DFT results

Crystal & Symmetry & System & Functional & Remark & Surface energy [J/m2] \\
\hline
As$_{12}$Sn$_3$Sr$_{14}$ & R3 & (12$\bar{3}$2) facet & DFT-r2SCAN & may be polar & 0.71 \\
KSbP2Se6 & P21 & (10-1) surface & r2SCAN+rVV10 & - & 0.20 \\
Al$_2$BaGe$_2$ & I4/mmm & (116) facet & DFT-r2SCAN & - & 0.69 \\
La$_3$Ni$_3$Sn$_4$ & I$\bar{4}$3d & (111) facet, non-spin-polarized & DFT-r2SCAN & - & 1.00 \\
ordered Sn$_{0.5}$Ge$_{0.5}$O$_2$ & P2$_1$/c & (001) facet & DFT-r2SCAN & - & 1.25 \\
CrO$_{24}$Sc$_7$Y$_8$ & P$\bar{1}$ & (1$\bar{1}$0) facet & DFT-r2SCAN & - & 1.49 \\
GaMnV$_6$ & Pm$\bar{3}$ & (221) facet & DFT-r2SCAN & - & 2.74 \\
As$_2$Ca$_4$Te & I$\bar{4}$2d & (100) facet & r2SCAN+rVV10 & may be polar & 1.02 \\
wurtzite cadmium telluride & - & (11$\bar{2}$0) facet & r2SCAN+rVV10 & - & 0.34 \\
A15 Nb$_3$Sb & - & (321) facet & DFT-r2SCAN & - & 2.13 \\
Cs$_8$Cu$_{16}$Se$_{32}$V$_7$Zr & P1 & (1$\bar{1}$1) facet & r2SCAN+rVV10 & - & 0.22 \\
Ga$_4$KNa$_3$Se$_6$ & C2/m & (10$\bar{1}$) facet & r2SCAN+rVV10 & - & 0.45 \\